Q: What does r2SCAN give for trigonal SrMgAu$_2$Sn$_2$ (P-3m1, No. 164)?
A: The min. optical phonon freq. at Γ (imag. as negative) is 36.08 cm⁻¹.

Task: estimate the PBEsol result for tetragonal HfTeH$_2$ (I4mm, No. 107).
Answer: min. optical phonon freq. at Γ (imag. as negative) 142.0 cm⁻¹, mean electronic dielectric constant ε$_∞$ 10.99, static refractive index n(0) averaged over directions 3.315 and birefringence Δn (n$_e$ − n$_o$) 0.102